With r²SCAN, we obtain for LiMn2CuAs2 [P4/nmm, tetragonal] a shear modulus of 21 GPa and a Young's modulus of 57 GPa.

With r2SCAN+U, we obtain for Cu5O4 [P2/m] a gain of a spin spiral over the lowest collinear order of 1.6 meV per magnetic atom, a twist of the spin spiral of 316 ° per nm, a period of the spin spiral of 11 Å and an angle from collinear of the spiral's nearest spins that turn of 83 °.